First-principles data

At the HSE level, the La_Hf-Y_Hf associate in monoclinic HfO₂ (P2₁/c) (charge -1, spin 1/2, about C1 symmetry, nucleus: Hf with 7 O at 2.04 to 2.22 Å, 3.0 Å from the atom with the most spin) (remark: this charge is never the stable one; the isotropic part lacks core polarization) shows a principal component of A(¹⁷⁷Hf) with the smallest absolute value of -6.11 MHz, a hafnium-177 hyperfine interaction tensor eigenvalue with the middle absolute value of -6.43 MHz and a largest-magnitude principal value of the ¹⁷⁷Hf hyperfine tensor of -7.32 MHz.